formula  symmetry  functional  DOS effective mass of electrons mde [mₑ]  electron effective mass in the lightest direction [mₑ]  maximum directional electron effective mass [mₑ]  energy separation to the next conduction band at the CBM [eV]  DOS effective mass md* for holes [mₑ]  minimum eigenvalue of the hole effective-mass tensor [mₑ]
LiBaBi  P-6m2  r2SCAN+rVV10  0.25  0.09  0.52  1.18  0.61  0.09